Crystal & System & Theory & Remark & Result \\
\hline
Ta(110) (clean surface) & ordered monolayer of the phosphonic acid C10H6F17O3P (R-PO(OH)2 → RPO3* + H2, R = 1H,1H,2H,2H-perfluorodecyl), surface density 3.72 molecules per nm², 2 in each cell & rev-vdW-DF2 & not checked against measurements & reaction energy per molecule (from the uncoated surface and the gas, negative if favourable) -4.63 eV; reaction energy per area (from the uncoated surface and the gas, negative if favourable) -17.3 eV/nm²; work function of the uncoated surface 5.06 eV \\
Au(111) (clean surface) & ordered monolayer of the amine C8H19N (R-NH2 → RNH2*, R = octyl), surface density 5.49 molecules per nm², 2 in each cell & rev-vdW-DF2 & not checked against measurements; without the herringbone reconstruction; not every molecule is bonded to the surface & reaction energy per molecule (from the uncoated surface and the gas, negative if favourable) -1.18 eV; reaction energy per area (from the uncoated surface and the gas, negative if favourable) -6.5 eV/nm² \\
unmodified TiN (100) surface & ordered monolayer of the carboxylic acid C12H25NO2 (R-COOH → RCOO* + ½ H2, R = 11-aminoundecyl), surface density 3.2 molecules per nm², 2 in each cell & r2SCAN+rVV10 on rev-vdW-DF2 geometries & not checked against measurements & reaction energy per molecule (from the uncoated surface and the gas, negative if favourable) -3.44 eV; work function of the uncoated surface 2.79 eV \\
Nb(110) (clean surface) & ordered monolayer of the phosphonic acid C4H11O3P (R-PO(OH)2 → RPO3H* + ½ H2, R = butyl), surface density 5.21 molecules per nm², 2 in each cell & r2SCAN+rVV10 on rev-vdW-DF2 geometries & not checked against measurements & reaction energy per molecule (from the uncoated surface and the gas, negative if favourable) -3.45 eV; work function of the uncoated surface 4.67 eV \\
Ru(0001) (clean surface) & ordered monolayer of the carboxylic acid C7HF5O2 (R-COOH → RCOO* + ½ H2, R = pentafluorophenyl), surface density 3.97 molecules per nm², 2 in each cell & optB88-vdW on rev-vdW-DF2 geometries & not checked against measurements & reaction energy per molecule (from the uncoated surface and the gas, negative if favourable) -2.14 eV \\
bare ZnO(10-10) in the wurtzite structure & ordered monolayer of the thiol C6H6S (R-SH → RS* + H*, R = phenyl, H* on a surface anion), surface density 2.39 molecules per nm², 2 in each cell & r2SCAN+rVV10 on rev-vdW-DF2 geometries & not checked against measurements & reaction energy per molecule (from the uncoated surface and the gas, negative if favourable) -2.57 eV \\
unmodified AlN (10-10) surface & ordered monolayer of the phosphonic acid C2H7O3P (R-PO(OH)2 → RPO3H* + H*, R = ethyl, H* on a surface anion), surface density 3.24 molecules per nm², 1 in each cell & r2SCAN+rVV10 on rev-vdW-DF2 geometries & not checked against measurements; protons moved, so the layer isn't quite the equation's product & reaction energy per molecule (from the uncoated surface and the gas, negative if favourable) -7.13 eV \\
unmodified RuAl (110) surface & ordered monolayer of the thiol C18H38S (R-SH → RS* + ½ H2, R = octadecyl), surface density 3.19 molecules per nm², 2 in each cell & optB88-vdW on rev-vdW-DF2 geometries & not checked against measurements; r2SCAN+rVV10's magnetism here may be an artefact & reaction energy per molecule (from the uncoated surface and the gas, negative if favourable) -4.10 eV \\
clean β-Ga$_2$O$_3$ (010) surface & ordered monolayer of the alcohol C12H26O (R-OH → RO* + H*, R = dodecyl, H* on a surface anion), surface density 4.37 molecules per nm², 3 in each cell & rev-vdW-DF2 & not checked against measurements; the uncoated surface has a lower, rebuilt form & reaction energy per molecule (from the uncoated surface and the gas, negative if favourable) -2.67 eV; reaction energy per area (from the uncoated surface and the gas, negative if favourable) -11.7 eV/nm² \\
bare Co(0001) & ordered monolayer of the carboxylic acid C8H8O2 (R-COOH → RCOO* + ½ H2, R = benzyl), 3.81 molecules per nm², 2 per cell & BEEF-vdW on rev-vdW-DF2 geometries & not checked against measurements & reaction energy per molecule (from the uncoated surface and the gas, negative if favourable) -0.97 eV; work function of the uncoated surface 5.14 eV \\
bare rutile TiO$_2$(110) & ordered monolayer of the phosphonic acid C18H39O3P (R-PO(OH)2 → RPO3H* + H*, R = octadecyl, H* on a surface anion), surface density 3.49 molecules per nm², 2 in each cell & optB88-vdW on rev-vdW-DF2 geometries & not checked against measurements; sensitive to the slab's thickness; protons moved, so the layer isn't quite the equation's product & reaction energy per molecule (from the uncoated surface and the gas, negative if favourable) -4.60 eV \\
bare rutile SnO2(110) & ordered monolayer of the carboxylic acid C12H24O3 (R-COOH → RCOO* + H*, R = 11-hydroxyundecyl, H* on a surface anion), 3.11 molecules per nm², 2 per cell & r2SCAN+rVV10 on rev-vdW-DF2 geometries & not checked against measurements; sensitive to the slab's thickness & reaction energy per molecule (from the uncoated surface and the gas, negative if favourable) -3.56 eV \\
unpassivated (0001) face of hexagonal La$_2$O$_3$ & ordered monolayer of the alcohol C10H5F17O (R-OH → RO* + H*, R = 1H,1H,2H,2H-perfluorodecyl, H* on a surface anion), surface density 2.99 molecules per nm², 2 in each cell & r2SCAN+rVV10 on rev-vdW-DF2 geometries & not checked against measurements; includes a rearrangement of the surface & reaction energy per molecule (from the uncoated surface and the gas, negative if favourable) -2.17 eV \\
bare α-Al2O3(0001) & ordered monolayer of the carboxylic acid C8H8O2 (R-COOH → RCOO* + H*, R = benzyl, H* on a surface anion), 2.56 molecules per nm², 1 per cell & optB88-vdW on rev-vdW-DF2 geometries & not checked against measurements & reaction energy per molecule (from the uncoated surface and the gas, negative if favourable) -3.17 eV \\
Al(111) (clean surface) & ordered monolayer of the phosphonic acid C6H2F5O3P (R-PO(OH)2 → RPO3H* + ½ H2, R = pentafluorophenyl), surface density 3.63 molecules per nm², 2 in each cell & rev-vdW-DF2 & not checked against measurements; a thicker slab binds a little more weakly & reaction energy per molecule (from the uncoated surface and the gas, negative if favourable) -2.81 eV; reaction energy per area (from the uncoated surface and the gas, negative if favourable) -10.2 eV/nm² \\
unmodified MgO (100) surface & ordered monolayer of the amine C18H39N (R-NH2 → RNH2*, R = octadecyl), surface density 3.79 molecules per nm², 1 in each cell & optB88-vdW on rev-vdW-DF2 geometries & not checked against measurements & reaction energy per molecule (from the uncoated surface and the gas, negative if favourable) -2.77 eV \\